At the the study of adsorption in HSE06+D4 (starting from r²SCAN's structures) level, the (100) surface of kesterite-type copper zinc germanium sulfide (slab: large) shows an adsorption energy of CO by HSE06+D4 of -0.96 eV. At the the study of adsorption in HSE06+D4 (starting from r²SCAN+rVV10's structures) level, the (110) surface of chalcopyrite copper indium sulfide (space group I-42d) (slab: large) shows an adsorption energy of CO by HSE06+D4 of -0.60 eV. At the the study of adsorption in HSE06+D4 (starting from r²SCAN+rVV10's structures) level, the (10-1) surface of Sc3Ge6SbTe12 (space group P-1) (slab: large) shows an adsorption energy of CO by HSE06+D4 of -0.78 eV.